First-principles data

Formula, Space group, System, Theory, Remark, Result
Cu2InSn, Pmmn, -, PBEsol, -, Debye temperature derived from elastic moduli 258.8 K
Mg2Si2P3As, C2, "Te substituting for P (site 2 of 2), 1 in 12", LDA, doubtful: it includes the strain energy of another functional's geometry, substitutional energy 1.3 eV
Sr2CaAg3, "P-3m1, #164", "(10-10) facet, 13.9 Å film", r2SCAN, -, ⟨d_NN⟩ 3.174 angstrom; slab thickness d between the centres of the outermost atoms 12.78 angstrom; smallest interatomic separation 3.026 angstrom
Zr2PtNi2, "P4/mbm, #127", -, r2SCAN, -, N(E) within ~0.4 eV of E_F 0.639 states/eV per atom
T2-Ta5B2Si, "I4/mcm, #140", "V_Ta⁰ (9-fold site), 32-atom cell, from the pure elements", PBEsol, -, E_f 4.8 eV
Mg26MnSe27, F-43m, -, PBEsol+DMFT, -, largest persistent d-electron local moment in the paramagnet 4.836 Bohr magnetons; maximum instantaneous local moment of a d shell 4.854 Bohr magnetons
HfTiAsP, "P-3m1, #164", "(11-20) facet, 5.4 Å film", HSE06, -, computed bandgap 0.0 eV
CaGaAl2, -, "film, in (001) orientation,, about 11 Å thick (on the ordered crystal's own axes)", LDA, doubtful, N(E) within ~0.2 eV of E_F 0.443 states/eV per atom